DFT results

Compound  Space group  measured  Functional  Remark  E_form [eV per atom]
magnesium zinc cadmium selenide (MgZn5CdSe7)  Cm, monoclinic  -  HSE06 hybrid DFT  -  -0.93
Cd-Au-Al compound CdAu2Al  P4/mmm, tetragonal  -  rMS-RPBEl  -  -0.26
magnesium manganese mercury telluride (Mg3Mn2HgTe6)  P3m1, trigonal  -  HSE06 hybrid DFT  not the ground state  -0.81
CaGeP2  I-42d  -  vdW-DF-C09  doubtful: it includes the strain energy of another functional's geometry  -0.52
La-Au-Sn compound LaAuSn  P63/mmc, hexagonal  -  r2SCAN meta-GGA  -  -0.94
niobium pentoxide (Nb2O5)  Ama2, orthorhombic  Nb2O5 (phase not stated): formation enthalpy = -2.813 eV/atom (298 K)  HSE06 hybrid DFT  -  -2.67
BGa2As2Sb  P3m1, trigonal  -  PET-OMat-S (machine-learned potential)  -  -0.05
Hg2Cd2SeS2Te  Pm, monoclinic  -  WC  doubtful: it includes the strain energy of another functional's geometry  -0.34
LiH2I  P21/m, monoclinic  -  r²SCAN+D3(BJ)  -  -0.77
Ti3Al5  Fmm2  -  AM05  -  -0.22
Ta-Pb compound Ta2Pb  I4/mmm, tetragonal  -  optB88-vdW  -  0.35
Sc2B3N5  Imm2  -  r²SCAN+SOC  -  -1.17
Ge3S5Se  Cm, monoclinic  -  rVV10  -  -0.25
manganese vanadium sulfide (MnV2S6)  C2/m, monoclinic  -  r²SCAN+D3(BJ)  doubtful  -1.03
NiSe6Br2  P-1  -  DFT (PBEsol)  doubtful: it includes the strain energy of another functional's geometry  -0.12
Sc2BAlN4  P3m1, trigonal  -  DFT (PBEsol)  -  -1.18
Ca-Ir-Ga compound CaIrGa3  I4mm, tetragonal  -  PET-OMat-S (machine-learned potential)  -  -0.47
PbCd4Se5  Imm2  -  r2SCAN meta-GGA  -  -0.68
AlCd2NaSe3S  Cm, monoclinic  -  MACE-MPA-0 (machine-learned potential)  -  -0.86
Ti-Rh-Al compound Ti5Rh4Al  P4/mmm, tetragonal  -  vdW-DF  doubtful: it includes the strain energy of another functional's geometry  -0.65
RhK2O2F  P-3m1, trigonal  -  RPA@r²SCAN  -  -1.76
aluminum hafnium oxide (Al2HfO5)  C2/c, monoclinic  -  r2SCAN meta-GGA  -  -3.37
cesium gold hydride (Cs2AuH5)  I4mm, tetragonal  -  MS2  -  -0.17
LuInSe2  R3m  -  PET-OMat-S (machine-learned potential)  -  -1.27